Calculated properties

| compound | space group | system | method | remark | change in work of separation per Ca solute atom vs. the undoped crystal, without surface relaxation [eV] | critical cleavage stress σc for rigid separation [GPa] | relative change in maximum cleavage stress compared with the pristine crystal [%] |
|---|---|---|---|---|---|---|---|
| Rh | Fm-3m | cleavage through a sheet of Ca on Rh sites in the (111) plane, 4.0 Ca per nm² or 1 per 4 primitive cells of the plane, neutral cell, cut between atomic planes 2.19 Å apart | r²SCAN | not checked against measurements; r2SCAN probably overstates the clean faces' magnetism | -0.81 | 28.7 | -16.8 |